Simulation summary

| Formula | System | Functional | Remark | Quadrupolar coupling constant χ of oxygen-17 [MHz] | Local spin population from Voronoi analysis [electrons] |
|---|---|---|---|---|---|
| monoclinic hafnium(IV) oxide | zirconium-for-hafnium substitution adjacent to a sulfur-for-oxygen substitution, charge +1, spin 1/2, on the O site with 3 Hf at a mean 2.08 Å, about C1 symmetry, nucleus: O with 3 Hf at 2.08 to 2.14 Å, 2.58 Å from the atom with the most spin | r2SCAN on HSE06 geometries | this charge is never the stable one | -1.22 | 0.030 |